When Si on Ga's site in zinc-blende GaAs [F-43m] (charge +1) is calculated with r²SCAN + T-matrix (remark: not checked against measurements; the defect's scattering is probably a little low; a weak resonance can come from the cell's size), the resonant phonon-scattering frequency is 3.5 THz.
When an N atom (bonded to 2 C and Hf; one of 2 alike) of intact adsorbed Hf(NEtMe)4 on bare m-ZrO2(-111) surface (coverage 0.75 per nm²) is calculated with r²SCAN ΔSCF on r²SCAN+rVV10 geometries (remark: its lab check passed, but had no case like this), the core-level N 1s binding energy (from the vacuum level of the adsorbate-free surface, calibrated to one measured line) is 402.10 eV.
When Ge–H bond cleavage by F⁻ in the germanium cluster model GeH(GeH3)2–H in aqueous solution (3 further explicit waters, etchant at 1 mol/L, direct path with no adduct) is calculated with LC-ωPBE-D3(BJ)/SMD//B3LYP-D4 (remark: this method missed its lab check; ωB97M-V's barriers for Ge and SiGe are far above those from measured etch rates), the Gibbs energy barrier at 25 °C (largest rise from the reactants or any minimum reached first) is 180.6 kJ/mol and the log10 of the Eyring rate per bond in s⁻¹ (25 °C, 1 mol/L of etchant) is -18.8.
When a Si atom (bonded to 4 O at 1.59 to 1.71 Å; 2.1 Å from the defect's centre; 1.6 Å into the amorphous SiO2 from the interface) at an O vacancy (charge +2; 0.3 Å into the amorphous HfO2 from the interface) in a stack of bilayer of a-HfO2 on top of a-SiO2 is calculated with r²SCAN ΔSCF on HSE06 geometries (remark: atoms' shifts narrowly missed their lab check; one small model of the interface; includes a wider rearrangement of the stack; atoms move off their sites; the frozen core made Si's shifts 12% too large in test molecules), the core-level Si 2p binding-energy shift (relative to the mean line inside the amorphous SiO2 without the defect) is 1.51 eV.
We ran DFT (LDA) on calcium- and zirconium-codoped wurtzite GaN, with 12.5% and 12.5% of cation sites occupied, respectively (stress-free, one quasi-random Ga36Ca6Zr6N48 cell, single domain) (remark: not checked against measurements) and found that its piezoelectric constant e33 is 1.55 C/m², its piezoelectric constant e31 is -0.54 C/m², its piezoelectric constant e15 is -0.30 C/m² and its piezoelectric constant e31,f of a clamped film is -1.28 C/m².
We ran r²SCAN+rVV10 on an adatom of Br on free-standing monolayer 2H-MoS2 (remark: not checked against measurements) and found that its formation energy when neutral (from solid Br) is 0.76 eV.
When wurtzite GaN with Mg on 16.7% of the cation sites and Hf on 16.7% of the cation sites ((0001) film at -2% biaxial strain, one quasi-random Ga32Mg8Hf8N48 cell) is calculated with r²SCAN+rVV10, the effective coordination number of Ga is 3.9, the mean bond length of Ga is 1.940 Å, the effective coordination number of Mg is 4.0, the mean bond length of Mg is 2.041 Å, the effective coordination number of Hf is 4.0 and the mean bond length of Hf is 2.029 Å.
We ran DFT-r2SCAN on an O atom (bonded to 1 In, 1 Ga and 1 Zn; 2.80 Å from the defect) at an O vacancy holding one H (charge +1; as H on metal; the missing O was bonded to 2 In and 2 Zn; nearest metals Zn at 1.9 Å, In at 2.1 Å, In at 2.5 Å, Zn at 3.0 Å and Ga at 3.4 Å) in amorphous In-Ga-Zn oxide (In:Ga:Zn = 1:1:2) (remark: not checked against measurements; a learned potential made the glass; without the cell's charged background, about 0.2 eV higher per unit of positive charge; with the core hole its sign may differ) and found that its initial-state O 1s binding-energy shift (relative to its element's mean in the defect-free film) is 0.68 eV and its initial-state O 1s binding-energy shift (relative to the same atom without the defect) is 0.31 eV.